Calculated properties

4H-SiC (No. 186), Pt at an interstitial site, 4H polytype, charge +1, spin 1/2, about C1 symmetry, nucleus: C with 4 Si at 1.85 to 1.91 Å, 2.68 Å from the atom with the most spin by HSE => smallest-magnitude principal value of the ¹³C hyperfine tensor 10.9 MHz, A(¹³C) principal value (second largest in magnitude) 11.1 MHz, largest-magnitude principal value of the ¹³C hyperfine tensor 17.4 MHz, core contribution to A$_{iso}$(¹³C) -1.61 MHz